DFT results

[HISS] ZnAlGaSe₂STe (space group P1, triclinic): calculated bandgap energy = 3.1 eV
[HSE06] GaGeO₃ (space group P3̄1m, trigonal): calculated bandgap energy = 4.0 eV
[HSE06] Rb4SSe (space group P4/mmm): calculated bandgap energy = 2.8 eV
[LDA] InS (indium monosulfide) (space group R3m, rhombohedral), biaxial ε∥ = -3.6%, (0001) plane: calculated bandgap energy = 1.2 eV; vs measured: unstrained InS (β, orthorhombic, Pnnm): band gap 2.07 eV (indirect)
[PBEsol] MgSc₂GeO₆ (space group R3, rhombohedral), using the MgSc₂SnO₆ cell parameters: calculated bandgap energy = 3.7 eV
[r²SCAN50] SnHfSi₂O₈ (space group C2/m, monoclinic): calculated bandgap energy = 8.4 eV
[HSE06] Zn6S2TeSe3 (space group P1): calculated bandgap energy = 2.5 eV
[HSE06] Si₃GeSn₂ (space group P3m1, trigonal), biaxial ε∥ = -0.75%, (0001) plane: calculated bandgap energy = 0.6 eV
[HSE06] SrLaCu₂P₂ (space group P3̄m1, trigonal): calculated bandgap energy = 0.0 eV
[SCAN+rVV10] Be₃HgTe₄ (space group P4̄3m, cubic): calculated bandgap energy = 1.1 eV
[PBEsol] TiSi₃C₄ (space group R3m, rhombohedral), at a pressure of 4 GPa: calculated bandgap energy = 1.2 eV
[GW (G₀W₀@r²SCAN)] In₂Al₂P₃Sb (space group R3m, rhombohedral), biaxial ε∥ = +1%, (112̄0) plane: calculated bandgap energy = 1.2 eV
[HSE06] AgAl2O3Cl (space group Cm): calculated bandgap energy = 3.3 eV
[PBE0+SOC] RbNaZrF₆ (space group P312, trigonal): calculated bandgap energy = 10.1 eV
[HSE06] HfPb₂GeO₈ (space group Cmm2, orthorhombic), using the HfSn₂GeO₈ cell parameters: calculated bandgap energy = 2.6 eV
[HSE06] Li3SbS4 (space group I-42m): calculated bandgap energy = 3.4 eV
[OFR2] HfNbSi (space group Ima2, orthorhombic): calculated bandgap energy = 0.0 eV
[HISS] CaLaPrZn (space group I4/mmm, tetragonal): calculated bandgap energy = 0.0 eV
[HSE06] ScGaN2 (space group R-3m), +2.4% uniaxial strain along [11-20], other dimensions held: calculated bandgap energy = 2.6 eV
[TASK] Mo₅Ru₃ (space group P4/mmm, tetragonal): calculated bandgap energy = 0.0 eV
[LDA] Na₂BrCl (space group P4/mmm, tetragonal), m/n superlattice, m = 1, n = 1: calculated bandgap energy = 4.3 eV
[r2SCAN] TiZn₃Ga₃ (space group R3̄m, rhombohedral): calculated bandgap energy = 0.0 eV
[HSE06] In₃AlP₂As₂ (space group R3m, rhombohedral): calculated bandgap energy = 1.3 eV
[MS1] Ti₂Si (space group P6̄2m, hexagonal): calculated bandgap energy = 0.0 eV